Formula & Case & Method & Remark & Dopant or impurity segregation energy, bulk Mo substitutional site as zero (negative if trapped) [eV] \\
\hline
Sn at the bcc Mo Σ5 (210)[001] symmetric tilt GB & solute on the roomiest Mo site, 0.89 nm² of boundary per solute atom & r2SCAN & this method missed its lab check & -0.92 \\